First-principles data

Q: What does MACE-MPA-0 (machine-learned potential) give for GaAl6N7 (space group Imm2)?
A: The E_form is -1.32 eV/atom.

Q: What does PET-OMat-S (machine-learned potential) give for V2SeS (space group Pmc21, orthorhombic)?
A: The E_form is -0.69 eV/atom.

Task: estimate the DFT-r2SCAN result for the Zn-Ga compound Zn3Ga5 (space group R-3m, rhombohedral).
Answer: E_form 0.10 eV/atom

Q: What does DFT-HSE06 give for Ba2Sr2SeTe3 (space group Cmmm, orthorhombic)?
A: The E_form is -2.04 eV/atom.

Q: What does PET-MAD-S 1.6 (machine-learned potential) give for Mg3Y3Hg3TlIn2 (space group Imm2, orthorhombic)?
A: The E_form is -0.44 eV/atom.

Task: estimate the DFT-r2SCAN result for cadmium zinc telluride (CdZn6Te7) (space group R3m, rhombohedral).
Answer: E_form -0.56 eV/atom

Q: What does DFT (LDA) give for IrAl3 (space group P63/mmc)?
A: The E_form is -0.66 eV/atom.

Q: What does PET-MAD-S 1.6 (machine-learned potential) give for InAlBSb3 (space group Imm2, orthorhombic)?
A: The E_form is 0.13 eV/atom.